Computed values

r²SCAN predicts that LuIrSi3 (space group I4mm) has a shear modulus of elasticity of 59 GPa and a Young's modulus E of 157 GPa.
r2SCAN+U+rVV10 predicts that DyCuO3 (space group Pnma) has a shear modulus of elasticity of 88 GPa and a Young's modulus E of 229 GPa.
r2SCAN+rVV10 predicts that Bi4Sn7Te13 (space group P-1) has a shear modulus of elasticity of 24 GPa and a Young's modulus E of 58 GPa.
r²SCAN gives Sn4As (space group R-3m) a shear modulus of elasticity of 27 GPa and a Young's modulus E of 68 GPa.
r²SCAN gives AlGe2Si2As (space group Imm2) a shear modulus of elasticity of 56 GPa and a Young's modulus E of 136 GPa.
r2SCAN+rVV10 predicts that In2VTe4 (space group P-3m1) has a shear modulus of elasticity of 15 GPa and a Young's modulus E of 39 GPa.
r²SCAN predicts that TcMn3Si4 (space group R3) has a shear modulus of elasticity of 104 GPa and a Young's modulus E of 259 GPa.
r²SCAN predicts that Sc2Tc3Ni (space group R-3m) has a shear modulus of elasticity of 63 GPa and a Young's modulus E of 169 GPa.
r²SCAN predicts that Hf3Ta2C5 (space group Immm) has a shear modulus of elasticity of 219 GPa and a Young's modulus E of 523 GPa.
r²SCAN predicts that V2MoRe (space group Fm-3m) has a shear modulus of elasticity of 118 GPa and a Young's modulus E of 310 GPa.
r2SCAN+U predicts that Cr2TiV2O10 (space group P2_1/m) has a shear modulus of elasticity of 69 GPa and a Young's modulus E of 176 GPa.
r²SCAN predicts that Ca4NiO5 (space group C2/m) has a shear modulus of elasticity of 78 GPa and a Young's modulus E of 195 GPa.
r²SCAN gives Cs6Rb2HfSnO8 (space group P1) a shear modulus of elasticity of 9 GPa and a Young's modulus E of 23 GPa.
r²SCAN predicts that TiSn7O16 (space group Immm) has a shear modulus of elasticity of 100 GPa and a Young's modulus E of 259 GPa.
r²SCAN gives GaSi2 (space group R-3m) a shear modulus of elasticity of 35 GPa and a Young's modulus E of 91 GPa.
GGA-PBEsol predicts that La8Mg (space group I4/mmm) has a shear modulus of elasticity of 15 GPa and a Young's modulus E of 39 GPa.